Task: estimate the r2SCAN with HSE06 band edges result for the Al_Ga defect in ordered Ga₀.₂₅Al₁.₇₅O₃ (No. 148) (at the chemical potential limit most favorable to the defect) (remark: further charges may be stable; Its formation energy is below zero at every Fermi level, so either the crystal takes up this defect in bulk, or a competing phase that would limit it isn't listed).
Answer: formation energy with Fermi level in mid gap -0.22 eV